Simulation summary

amorphous MoO3 with 4.1 × 10¹⁴ OH/cm² (model of Mo native oxide), aniline adsorbed, cell footprint 1.46 nm² by transition-state theory on r2SCAN+rVV10 (remark: not checked against measurements; an electron probably moves on adsorption; one patch of a glass that a learned potential made; the adsorbed molecule is an ion) => k_B T² d ln k_des/dT for molecular desorption at 250 °C 1.02 eV, log10 of the attempt frequency for molecular desorption in s⁻¹ at 250 °C 16.6, log10 of the molecular desorption rate constant in s⁻¹ at 150 °C 4.3, log10 of the molecular desorption rate constant in s⁻¹ at 250 °C 6.7, log10 of the molecular desorption rate constant in s⁻¹ at 350 °C 8.3, log10 of the molecular desorption rate constant in s⁻¹ at 450 °C 9.4
bare TiN(100), HfCl4 adsorbed on a full inhibitor layer of aniline (bound by aniline → C6H6N* + ½ H2; 4.5 per nm²), less one molecule per cell,, 1.78 nm² cell by transition-state theory on rev-vdW-DF2//r2SCAN+rVV10 (remark: not checked against measurements; with estimated vibrations) => k_B T² d ln k_des/dT for molecular desorption at 250 °C 0.42 eV, log10 of the molecular desorption rate constant in s⁻¹ at 150 °C 11.9, log10 of the molecular desorption rate constant in s⁻¹ at 250 °C 12.9
amorphous SiO2 surface bearing 4.1 OH groups per nm², isopropoxodimethylaluminium adsorbed on a full inhibitor layer of bis(dimethylamino)dimethylsilane (bound by SiMe2(NMe2)2 + H* → SiC4H12N* + C2H7N; 2.1 per nm²), less one molecule per cell,, cell footprint 1.45 nm² by transition-state theory on HSE06-D3(BJ)//r2SCAN+rVV10 (remark: not checked against measurements; one patch of a glass that a learned potential made; the reference layer relaxed to a lower form; the slab has a lower form; with estimated vibrations) => k_B T² d ln k_des/dT for molecular desorption at 250 °C 1.54 eV, log10 of the molecular desorption rate constant in s⁻¹ at 150 °C 0.9, log10 of the molecular desorption rate constant in s⁻¹ at 250 °C 4.4, log10 of the molecular desorption rate constant in s⁻¹ at 350 °C 6.7
amorphous Si3N4 with surface densities of 4.3 NH2 and 4.3 NH per nm², (2,4-dimethylpentadienyl)(ethylcyclopentadienyl)ruthenium adsorbed on a full inhibitor layer of acetic acid (bound by AcOH + NH2* → C2H3O2* + NH3; 4.3 per nm²), cell footprint 1.16 nm² by transition-state theory on r2SCAN+rVV10 (remark: not checked against measurements; one patch of a glass that a learned potential made; the slab has a lower form; with estimated vibrations) => k_B T² d ln k_des/dT for molecular desorption at 250 °C 0.84 eV, log10 of the attempt frequency for molecular desorption in s⁻¹ at 250 °C 18.9, log10 of the molecular desorption rate constant in s⁻¹ at 150 °C 8.8, log10 of the molecular desorption rate constant in s⁻¹ at 250 °C 10.8, log10 of the molecular desorption rate constant in s⁻¹ at 350 °C 12.1
amorphous Al2O3 surface bearing 7.2 OH groups per nm², bis(ethylbenzene)molybdenum adsorbed on a full inhibitor layer of acetylacetone (enol) (bound by Hacac + OH* → C5H7O2* + H2O; 3.6 per nm²), less one molecule per cell,, cell footprint 1.11 nm² by transition-state theory on optB88-vdW//r2SCAN+rVV10 (remark: not checked against measurements; crowded by its periodic images; one patch of a glass that a learned potential made; the slab has a lower form; with estimated vibrations) => k_B T² d ln k_des/dT for molecular desorption at 250 °C 0.88 eV, log10 of the molecular desorption rate constant in s⁻¹ at 150 °C 7.9, log10 of the molecular desorption rate constant in s⁻¹ at 250 °C 9.9, log10 of the molecular desorption rate constant in s⁻¹ at 350 °C 11.3
bare ruthenium(0001), bis(ethylcyclopentadienyl)ruthenium adsorbed on a full inhibitor layer of butanal (bound by butanal → C4H7O* + ½ H2; 3.8 per nm²), less one molecule per cell,, cell footprint 1.57 nm² by transition-state theory on rev-vdW-DF2//r2SCAN+rVV10 (remark: not checked against measurements; the inhibitors move aside, over an unknown barrier; with estimated vibrations) => k_B T² d ln k_des/dT for molecular desorption at 250 °C 0.70 eV, log10 of the molecular desorption rate constant in s⁻¹ at 150 °C 9.8, log10 of the molecular desorption rate constant in s⁻¹ at 250 °C 11.5, log10 of the molecular desorption rate constant in s⁻¹ at 350 °C 12.5
amorphous HfO2 surface bearing 6.7 OH groups per nm², pivalic acid adsorbed, cell footprint 1.19 nm² by transition-state theory on ωB97M-V//r2SCAN+rVV10 (remark: not checked against measurements; one patch of a glass that a learned potential made) => k_B T² d ln k_des/dT for molecular desorption at 250 °C 1.51 eV, log10 of the molecular desorption rate constant in s⁻¹ at 150 °C 0.1, log10 of the molecular desorption rate constant in s⁻¹ at 250 °C 3.6, log10 of the molecular desorption rate constant in s⁻¹ at 350 °C 5.9, log10 of the molecular desorption rate constant in s⁻¹ at 450 °C 7.6
bare copper(111), Hf(NO3)4 adsorbed on a full inhibitor layer of acetylacetone (enol) (bound by Hacac → C5H7O2* + ½ H2; 2.7 per nm²), cell footprint 1.48 nm² by transition-state theory on optB88-vdW//r2SCAN+rVV10 (remark: not checked against measurements; the inhibitors move aside, over an unknown barrier; with estimated vibrations) => k_B T² d ln k_des/dT for molecular desorption at 250 °C 1.56 eV, log10 of the molecular desorption rate constant in s⁻¹ at 150 °C -0.9, log10 of the molecular desorption rate constant in s⁻¹ at 250 °C 2.7, log10 of the molecular desorption rate constant in s⁻¹ at 350 °C 5.1
bare tungsten(110), MoO2Cl2 adsorbed on a full inhibitor layer of butylphosphonic acid (bound by BuPO3H2 → PC4H10O3* + ½ H2; 5.4 per nm²), cell footprint 1.48 nm² by transition-state theory on r2SCAN+rVV10 (remark: not checked against measurements; the adsorbed precursor is ionized, so this holds only at about one per cell; with estimated vibrations) => k_B T² d ln k_des/dT for molecular desorption at 400 °C 0.95 eV, log10 of the attempt frequency for molecular desorption in s⁻¹ at 400 °C 16.4, log10 of the molecular desorption rate constant in s⁻¹ at 250 °C 7.2, log10 of the molecular desorption rate constant in s⁻¹ at 400 °C 9.3, log10 of the molecular desorption rate constant in s⁻¹ at 550 °C 10.6
bare molybdenum(110), benzaldehyde adsorbed, cell footprint 1.12 nm² by transition-state theory on rev-vdW-DF2//r2SCAN+rVV10 (remark: this method missed its lab check on desorption) => k_B T² d ln k_des/dT for molecular desorption at 250 °C 4.26 eV, log10 of the molecular desorption rate constant in s⁻¹ at 150 °C -31.1, log10 of the molecular desorption rate constant in s⁻¹ at 250 °C -21.3, log10 of the molecular desorption rate constant in s⁻¹ at 350 °C -14.8, log10 of the molecular desorption rate constant in s⁻¹ at 450 °C -10.0
clean (001) surface of C54-type TiSi2, tetrakis(dimethylamido)hafnium adsorbed on a full inhibitor layer of acetylacetone (enol) (bound by Hacac → C5H7O2* + H*; 2.6 per nm²), less one molecule per cell,, cell footprint 1.57 nm² by transition-state theory on rev-vdW-DF2//r2SCAN+rVV10 (remark: not checked against measurements; the slab has a lower form; with estimated vibrations) => k_B T² d ln k_des/dT for molecular desorption at 250 °C 2.04 eV, log10 of the molecular desorption rate constant in s⁻¹ at 150 °C -0.2, log10 of the molecular desorption rate constant in s⁻¹ at 250 °C 4.4, log10 of the molecular desorption rate constant in s⁻¹ at 350 °C 7.6